{"compound": "Ti2NAs", "space_group": "P63/mmc", "method": "DFT (PBEsol)", "near-Fermi-level density of states (DOS, window half-width ≈ 0.2 eV) [states/eV per atom]": 0.379, "VRH shear modulus G [GPa]": 115.3, "E_VRH [GPa]": 289.0, "c11 [GPa]": 303.7, "c12 [GPa]": 126.9, "c13 [GPa]": 139.8}
{"compound": "rhombohedral Au2CuSn", "space_group": "R3m", "method": "r2SCAN+D3(BJ)-ATM", "near-Fermi-level density of states (DOS, window half-width ≈ 0.2 eV) [states/eV per atom]": 0.327, "mean Fermi velocity ⟨vF⟩ [10⁵ m/s]": 10.15}
{"compound": "tetragonal HfInRu2", "space_group": "P4/mmm", "method": "PBEsol+SOC", "near-Fermi-level density of states (DOS, window half-width ≈ 0.2 eV) [states/eV per atom]": 0.620}
{"compound": "orthorhombic CoP4Ru3Y2", "space_group": "C222", "system": "-1% biaxial strain in the (001) plane", "method": "r2SCAN meta-GGA", "near-Fermi-level density of states (DOS, window half-width ≈ 0.2 eV) [states/eV per atom]": 0.456, "strain energy Es [meV per atom]": 3.596, "average in-plane normal stress (+ tensile, − compressive) [GPa]": -3.837}
{"compound": "orthorhombic TaTi2", "space_group": "Cmcm", "system": "on the lattice of Ti2V", "method": "OFR2", "near-Fermi-level density of states (DOS, window half-width ≈ 0.2 eV) [states/eV per atom]": 1.089}
{"compound": "tetragonal HfV2", "space_group": "I4/mmm", "method": "DFT-LDA", "near-Fermi-level density of states (DOS, window half-width ≈ 0.2 eV) [states/eV per atom]": 1.242, "mean Fermi velocity ⟨vF⟩ [10⁵ m/s]": 2.922}
{"compound": "LuTaAs2", "space_group": "P63/mmc", "method": "optB88-vdW", "near-Fermi-level density of states (DOS, window half-width ≈ 0.2 eV) [states/eV per atom]": 0.064}
{"compound": "rhombohedral B3Mo", "space_group": "R-3m", "system": "+0.8% biaxial strain in the (0001) plane", "method": "SCAN+rVV10", "near-Fermi-level density of states (DOS, window half-width ≈ 0.2 eV) [states/eV per atom]": 0.105, "strain energy Es [meV per atom]": 2.173, "average in-plane normal stress (+ tensile, − compressive) [GPa]": 4.865}
{"compound": "NbTaW", "space_group": "Imma", "method": "DFT (PBEsol)", "near-Fermi-level density of states (DOS, window half-width ≈ 0.2 eV) [states/eV per atom]": 0.418, "VRH shear modulus G [GPa]": 90.06, "E_VRH [GPa]": 238.5, "Poisson's ratio (Voigt–Reuss–Hill average)": 0.324, "aggregate compressional wave velocity VP [km/s]": 4.934, "polycrystalline transverse sound velocity [km/s]": 2.516, "experiment": "NbTaW (bcc, Im-3m): Young's modulus = 316.7 GPa (film, nanoindentation)"}
{"compound": "hcp Fe", "space_group": "P63/mmc", "system": "-0.75% biaxial strain in the (11-20) plane", "method": "r2SCAN meta-GGA", "near-Fermi-level density of states (DOS, window half-width ≈ 0.2 eV) [states/eV per atom]": 1.125, "mean Fermi velocity ⟨vF⟩ [10⁵ m/s]": 3.893, "strain energy Es [meV per atom]": 2.313, "average in-plane normal stress (+ tensile, − compressive) [GPa]": -5.203}
{"compound": "orthorhombic In2Rh", "space_group": "Cmc21", "system": "-1.5% uniaxial strain along [001]", "method": "HSE06 hybrid DFT", "near-Fermi-level density of states (DOS, window half-width ≈ 0.2 eV) [states/eV per atom]": 0.281, "strain energy Es [meV per atom]": 1.089, "σ (uniaxial, tension positive) [GPa]": -0.958}
{"compound": "trigonal C3Ge2Si3", "space_group": "P3m1", "system": "+3% shear strain between [11-20] and [1-100]", "method": "AM05", "near-Fermi-level density of states (DOS, window half-width ≈ 0.2 eV) [states/eV per atom]": 0.312, "strain energy Es [meV per atom]": -4.025, "shearing stress [GPa]": 2.858}